Computed values

We ran DFT-r2SCAN on NdCeS3 (space group Pnma) and found that its avg. Bader charge (Ce) is 1.89 e, its avg. Bader charge (Nd) is 1.95 e and its avg. Bader charge (S) is -1.28 e.
We ran DFT-r2SCAN on Cu4Ce4Cs2S9 (space group C2/m) and found that its EFG Vzz (Cs) is 6.63 ×10²¹ V/m², its EFG asymmetry parameter η at the Cs site is 0.87, its magnitude of e²qQ/h at the Cs site is 0.549 MHz and its highest NQR transition frequency for Cs is 0.108 MHz.
When C12H14CuN4O5 (space group C2) is calculated with r2SCAN+rVV10, the nearest-neighbour O–H distance is 0.97 Å, the nearest-neighbour N–H distance is 1.01 Å, the nearest-neighbour C–H distance is 1.08 Å, the nearest-neighbour C–O distance is 1.24 Å, the nearest-neighbour C–N distance is 1.34 Å and the nearest-neighbour Cu–N distance is 1.97 Å.
We ran DFT-r2SCAN on HgCuAgGeS4 (space group I-4) and found that its avg. Bader charge (Ag) is 0.43 e, its avg. Bader charge (Cu) is 0.56 e, its avg. Bader charge (Hg) is 0.61 e, its avg. Bader charge (Ge) is 1.38 e and its avg. Bader charge (S) is -0.74 e.